DFT results

Q: What does r2SCAN+U give for Mg$_{7}$Cu$_{17}$O$_{24}$ (No. 25)?
A: The mean Bader effective charge Q$_{B}$ of Cu is 1.14 e, the mean Bader effective charge Q$_{B}$ of Mg is 1.76 e and the mean Bader effective charge Q$_{B}$ of O is -1.32 e.

Task: estimate the r2SCAN+rVV10 result for Na3Bi2MnSe6 (P-1).
Answer: mean Bader effective charge Q$_{B}$ of Na 0.85 e, mean Bader effective charge Q$_{B}$ of Bi 1.18 e, mean Bader effective charge Q$_{B}$ of Mn 1.23 e and mean Bader effective charge Q$_{B}$ of Se -1.02 e

Q: What does DFT (r2SCAN) give for Ta2Ru5CuB2 (P4/mbm)?
A: The mean Bader effective charge Q$_{B}$ of Ta is 1.49 e, the mean Bader effective charge Q$_{B}$ of Ru is -0.48 e, the mean Bader effective charge Q$_{B}$ of Cu is -0.02 e and the mean Bader effective charge Q$_{B}$ of B is -0.29 e.

Q: What does DFT (r2SCAN) give for Au$_{6}$PdV (No. 123)?
A: The mean Bader effective charge Q$_{B}$ of V is 1.26 e, the mean Bader effective charge Q$_{B}$ of Pd is 0.04 e and the mean Bader effective charge Q$_{B}$ of Au is -0.22 e.

Q: What does r2SCAN+U give for TbCoO$_{3}$ (terbium cobaltate) (No. 62)?
A: The mean Bader effective charge Q$_{B}$ of Tb is 2.20 e, the mean Bader effective charge Q$_{B}$ of Co is 1.50 e and the mean Bader effective charge Q$_{B}$ of O is -1.23 e.

Q: What does r2SCAN+rVV10 give for AuFr$_{2}$AsCl$_{6}$ (No. 225)?
A: The mean Bader effective charge Q$_{B}$ of Fr is 0.89 e, the mean Bader effective charge Q$_{B}$ of Au is 0.52 e, the mean Bader effective charge Q$_{B}$ of As is 1.24 e and the mean Bader effective charge Q$_{B}$ of Cl is -0.59 e.

Q: What does r2SCAN+rVV10 give for NpCoCsSe$_{3}$ (No. 63)?
A: The mean Bader effective charge Q$_{B}$ of Cs is 0.80 e, the mean Bader effective charge Q$_{B}$ of Co is 0.56 e, the mean Bader effective charge Q$_{B}$ of Np is 1.82 e and the mean Bader effective charge Q$_{B}$ of Se is -1.06 e.

Q: What does DFT (r2SCAN) give for CaAuInAl (C2/m)?
A: The mean Bader effective charge Q$_{B}$ of Ca is 1.38 e, the mean Bader effective charge Q$_{B}$ of Au is -2.20 e, the mean Bader effective charge Q$_{B}$ of In is -0.11 e and the mean Bader effective charge Q$_{B}$ of Al is 0.93 e.